Simulation summary

With HSE, we obtain for Au at an interstitial site (Au(i)) in monoclinic HfO2 [P2_1/c] (charge 0, spin 1/2, about C1 symmetry, nucleus: Hf with 7 O at 2.03 to 2.29 Å, 4.39 Å from the atom with the most spin) (remark: hardly checked against measurements for such a metal; this charge is never the stable one; the isotropic part lacks core polarization) an isotropic hyperfine coupling constant of ¹⁷⁷Hf of 28.8 MHz and an axial part (A∥ − A_iso)/2 of the ¹⁷⁷Hf hyperfine tensor of 1.51 MHz.